Calculated properties

compound & symmetry & functional & remark & result \\
\hline
Y4RuIr & P21/c & r²SCAN & - & Vzz at the Ir nucleus -16.0 ×10²¹ V/m²; iridium electric field gradient (EFG) asymmetry parameter 0.14 \\
Bi3AsS6 & P21/m & r2SCAN + SOC & The undoped crystal's own electrons and holes change the coefficient by 10 μV/K or more up to 10¹⁸ per cm³ at 600 K and up to 10²⁰ at 900 K, and the second set's often at heavier doping and lower temperature too. Those values, of which some even have their sign reversed, hang on the gap, and on giving electrons and holes the same relaxation time. r2SCAN usually makes a gap too narrow. HSE06 gives these bands a gap of 0.95 eV & 300 K intrinsic carrier concentration 3.6e+14 cm^-3 \\